Calculated properties

Crystal; Symmetry; Case; experiment; Functional; Remark; Result
KO₄I; I4₁/a; Se atom occupying an I lattice site, 1 in 4; -; r²SCAN; -; "net μ_spin per cell 1 μB; max. atomic spin moment ms 0.214 μB"
Ta₃Ga₂; P4/mbm; (100) face, 3.4 Å film; -; PBE; -; density of states within about 0.2 eV of the Fermi energy 0.985 states/eV per atom
Sc₃TiN₄; Pm-3m; -; -; PBE; -; highest zone-center phonon frequency of the computed cell 554.3 cm^-1
β-silicon nitride; -; (0001) face, 4.4 Å film; bulk Si3N4 (c (cubic), Fd-3m): band gap = 4.8 eV; PBE0@PBE; -; computed minimum direct energy gap 3.529 eV
BaFe2P2O8; P-1; (100) surface, 12.1 Å film; -; r²SCAN; doubtful: it includes the strain energy of another functional's geometry; surface energy per unit area 0.58 J/m²
AlIn3Ga4O12; P-3m1; -; -; PBE; -; cell volume per atom 11.5 A^3/atom
MgPbHfTiO₆; R3m; -; -; PBE; -; cell volume per atom 13.3 A^3/atom
ordered Sn₀.₂₅Si₀.₇₅; Pmn2₁; (100) face, 10.1 Å film, hydrogen-capped; -; r²SCAN; -; ionisation energy 4.76 eV